1. monoclinic Ga₂O₃, Ce replacing Ga (CeGa), defect with net charge +1 on a six-coordinate (octahedral) Ga site: HSE06 hybrid DFT distance from Ce to O (the 2 nearest O) 2.13 Å, stretching force constant between Ce and O (the 2 nearest O) 9.9 eV/Å², distance from Ce to O (the 3rd nearest O) 2.14 Å, stretching force constant between Ce and O (the 3rd nearest O) 9.2 eV/Å², distance from Ce to O (the 4th nearest O) 2.25 Å, stretching force constant between Ce and O (the 4th nearest O) 5.9 eV/Å²